Task: estimate the r2SCAN+U result for Mn3O4Sr (space group P-43m).
Answer: largest atom-resolved magnetic moment 4.04 Bohr magnetons, saturation magnetisation μ_0M_s 0.00 T and energy of the lowest non-ferromagnetic order relative to the ferromagnetic state -106 meV per magnetic atom

Q: What does r2SCAN+rVV10 give for Cu2MoO6 (space group Pbcn)?
A: The cell volume per atom is 10.0 Å³ per atom.

Q: What does r2SCAN+rVV10 give for AlBCoCrSe6 (space group P-1) (remark: the magnetic order is undecided)?
A: The total magnetic moment per atom is 0.29 μ_B/atom.

Q: What does r2SCAN meta-GGA give for AlB2Fe2(061) surface (space group Cmmm)?
A: The γ_surf is 2.40 J/m^2.

Q: What does r2SCAN meta-GGA give for CuMoNi2 (space group C2/m)?
A: The formation enthalpy is 0.00 eV/atom.

Task: estimate the r2SCAN meta-GGA result for MoY (space group C2/m).
Answer: cell volume per atom 24.4 Å³ per atom

Task: estimate the r2SCAN+rVV10 result for CCu2Te3 (space group Imm2).
Answer: total magnetic moment per atom 0.00 μ_B/atom

Task: estimate the r2SCAN+rVV10 result for Mo2O7Zr (space group P21).
Answer: total magnetic moment per atom 0.00 μ_B/atom

Task: estimate the r2SCAN meta-GGA result for NiPd2Zn (space group P4/mmm) (remark: the magnetic order is undecided).
Answer: total magnetic moment per atom 0.24 μ_B/atom

Q: What does r2SCAN meta-GGA give for Be7Co2Ga3Pt8 (space group Pmmm)?
A: The bulk modulus B is 213 GPa.

Task: estimate the r2SCAN meta-GGA result for Co3Pd3GeSi2 (space group P-62m).
Answer: largest atom-resolved magnetic moment 1.41 Bohr magnetons, saturation magnetisation μ_0M_s 0.00 T, unsigned degree of spin polarisation at EF 0.00 % and energy of the lowest non-ferromagnetic order relative to the ferromagnetic state -13 meV per magnetic atom

Task: estimate the r2SCAN meta-GGA result for MnOS3Sr2 (space group P-1).
Answer: formation enthalpy -2.00 eV/atom

Q: What does r2SCAN meta-GGA give for Be3In2O4 (space group C2221)?
A: The formation enthalpy is -2.12 eV/atom.

Q: What does r2SCAN+U give for Na9Fe4Mo5O24(PO4) (space group R3m)?
A: The calculated direct band gap is 2.37 eV.

Q: What does r2SCAN meta-GGA give for Ir4B (space group Pmmn)?
A: The calculated band gap is 0.00 eV.

Q: What does r2SCAN meta-GGA give for K6O24Ru4Sr2TeTi3 (space group R-3m)?
A: The cell volume per atom is 11.9 Å³ per atom.